Computed values

alpha-tungsten carbide was studied in DFT-PBEsol, where its D(E) averaged from about 0.2 eV below to about 0.2 eV above E_F equals 0.146 states/eV per atom, its direction-averaged Drude plasma frequency equals 3.322 eV, its basal-plane Drude plasma energy ħω_p equals 3.363 eV, its bare c-axis plasma frequency ω_p,c equals 3.237 eV, its (ρλ)_avg over directions equals 24.69 10⁻¹⁶ Ω m² and its in-plane ρλ product equals 23.37 10⁻¹⁶ Ω m².
Within DFT-PBEsol, Al2K2O7Sb2 [P-3m1] is found to have a m_e* of 0.68 m₀.
Within DFT-PBEsol, rock salt strontium sulfide [Fm-3m] (under an applied pressure of 3 GPa) is found to have a G_Hill of 38.07 GPa, a modulus of elasticity (Hill average) of 95.79 GPa, a second-order elastic constant C11 of 155.1 GPa, a second-order elastic constant C12 of 21.37 GPa and a second-order elastic constant C44 of 25.63 GPa.
Within DFT-PBEsol, AlCoRhTi [P4mm] (remark: without LO-TO splitting) is found to have a highest Γ-point phonon frequency of 399 cm⁻¹.